{"formula": "alpha-GaN", "case": "vacancy–sulfur defect pair (v_N–S_N), defect charge +1, C1 point symmetry", "xc": "PBEsol at r2SCAN's lattice", "average S–Ga bond length over 4 bonds to the defect S [Å]": 2.281}